DFT results

BaCu<sub>2</sub>Ga<sub>5</sub> (Immm, #71) by HSE06 => theoretical bandgap 0.00 eV
FeCo<sub>7</sub> (Pmmm, #47) by MEAM (force field) => frequency of the lowest Γ-point optical mode (negative values denote imaginary frequencies) 101.2 cm⁻¹
Ta2GaC (R-3m) by PET-MAD-S 1.6 (machine-learned potential) => elastic constant C<sub>44</sub> 51.37 GPa, Poisson's ratio (Hill) 0.331, v<sub>L</sub> (polycrystal) 4.434 km s⁻¹, v<sub>t</sub> (polycrystal) 2.229 km s⁻¹, Θ<sub>D</sub> (elastic) 307.5 K
KBaSb (P-62m, #189) by PET-OMat-S (machine-learned potential) (remark: without LO-TO splitting) => highest-frequency Γ mode without LO–TO splitting 147 cm⁻¹
KLaIn<sub>2</sub>Cl<sub>6</sub> (R3, #146) by r²SCAN (remark: without LO-TO splitting) => highest-frequency Γ mode without LO–TO splitting 248 cm⁻¹
KCuBi2O2Se2 (P-4m2) by MACE-MPA-0 (machine-learned potential) => enthalpy of formation -0.65 eV/atom
half-Heusler LiInGe by GGA-PBEsol => bulk modulus B 49 GPa
Pb4STe3 (R3m) by mTASK => theoretical bandgap 1.43 eV
Sn<sub>6</sub>Ge<sub>5</sub>Pb (P3m1, #156) by PET-MAD-S 1.6 (machine-learned potential) => elastic constant C<sub>44</sub> 18.51 GPa, Poisson's ratio (Hill) 0.302, v<sub>L</sub> (polycrystal) 3.594 km s⁻¹, v<sub>t</sub> (polycrystal) 1.915 km s⁻¹, Θ<sub>D</sub> (elastic) 203.2 K
RbKH2S2O6 (P1), +3% uniaxial strain along [001] by PBEsol+D3 => theoretical min. direct gap 4.896 eV
alpha-Cr by HSE06 => average DOS within approximately ±0.2 eV of the Fermi level 0.394 states/eV per atom, mean Fermi speed 8.108 10⁵ m/s
EuGe2-type BaSi<sub>2</sub>, +0.75% isotropic strain within the (11-20) plane by MS1 => average DOS within approximately ±0.2 eV of the Fermi level 0.207 states/eV per atom, mean Fermi speed 5.537 10⁵ m/s, elastic strain energy 0.890 meV per atom, average in-plane stress (σ<sub>xx</sub> + σ<sub>yy</sub>)/2 (tensile > 0) 0.866 GPa
Ag<sub>3</sub>Mn<sub>3</sub>VS<sub>8</sub> (R-3m, #166) by PET-OMat-S (machine-learned potential) => atomic volume 18.2 Å³ per atom
In2NP (P3m1), P3m1 order with 12% unlike pairs by LAK (remark: doubtful: it includes the strain energy of another functional's geometry) => relative energy vs. the P3m1 ordering with 25% heteroatomic pairs -10.46 meV per atom
Sr<sub>2</sub>BaNbO<sub>6</sub> (C2/m, #12) by vdW-DF3-opt1 => theoretical bandgap 0.00 eV
LiNbO3-type ZnGeO3 (R3c), -1.6% biaxial strain in the (11-20) plane by HSE06+BSE => 589 nm reflectivity 12.01 %, refractive index at 589 nm 2.061